Simulation summary

gallium nitride, nearest-neighbor N_i–Mn_Ga pair, charge -1, spin 2, about Cs symmetry, nucleus: Ga with 4 N at 1.91 to 1.97 Å, 3.26 Å from the atom with the most spin
functional: PBEsol on HSE06 geometries
quadrupole coupling eQVzz/h of ⁶⁹Ga: -13.5 MHz
net spin on the atom (in its Voronoi cell): 0.010 electrons

monoclinic zirconium dioxide (space group P21/c), nearest-neighbor Ta_Zr–Ga_Zr pair, charge -1, spin 1/2, about C1 symmetry, nucleus: Ga with 6 O at 1.92 to 2.23 Å, part of the defect, 3.71 Å from the atom with the most spin
functional: hybrid DFT (HSE06)
quadrupole coupling eQVzz/h of ⁶⁹Ga: 10.5 MHz
field-gradient asymmetry η: 0.62
net spin on the atom (in its Voronoi cell): 0.002 electrons
net s spin on the atom (in its PAW sphere): 0.002 electrons

β-gallium(III) oxide (space group C2/m), nearest-neighbor H_i–Ti_Ga pair, charge +1, spin 1/2, on the Ga site with 6 O at a mean 2.00 Å, about C1 symmetry, nucleus: Ga with 4 O at 1.83 to 1.86 Å, 3.33 Å from the atom with the most spin
functional: DD-PBE0 on HSE06 geometries
remark: the sign means little, as η is near 1
quadrupole coupling eQVzz/h of ⁶⁹Ga: -14.8 MHz

IGZO (space group P2/m), W_Ga, Ga and Zn ordered in rows, charge +1, spin 1, about Cs symmetry, nucleus: Ga with 4 O at 1.88 to 1.90 Å, 3.19 Å from the atom with the most spin
functional: DD-PBE0 on HSE06 geometries
quadrupole coupling eQVzz/h of ⁶⁹Ga: -9.07 MHz
net spin on the atom (in its Voronoi cell): 0.017 electrons

4H-silicon carbide, nearest-neighbor O_i–Ga_Si pair, 4H polytype, charge 0, spin 1/2, on the quasi-cubic site of Si, about Cs symmetry, nucleus: Ga with 3 C at 1.94 to 1.96 Å and 1 O at 2.01 Å, part of the defect, 2.45 Å from the atom with the most spin
functional: PBEsol on HSE06 geometries
quadrupole coupling eQVzz/h of ⁶⁹Ga: 87.2 MHz
net spin on the atom (in its Voronoi cell): 0.013 electrons

rutile TiO2 (space group P42/mnm), Ga on Ti's site next to interstitial H, charge -1, spin 1/2, about C1 symmetry, nucleus: Ga with 6 O at 1.94 to 2.03 Å, part of the defect, 3.5 Å from the atom with the most spin
functional: PBEsol on HSE06 geometries
quadrupole coupling eQVzz/h of ⁶⁹Ga: -9.03 MHz
net spin on the atom (in its Voronoi cell): 0.000 electrons